3C-SiC (F-43m), O on C's site next to P on Si's site, 3C polytype, charge +1, C3v symmetry, atom: the defect's O, with 3 Si as neighbours | r²SCAN | largest principal self-force constant with all other atoms frozen 15.6 eV/Å² | middle eigenvalue of the on-site force-constant matrix with all other atoms held fixed 14.9 eV/Å² | on-site force constant along the softest direction (all other atoms fixed) 11.6 eV/Å²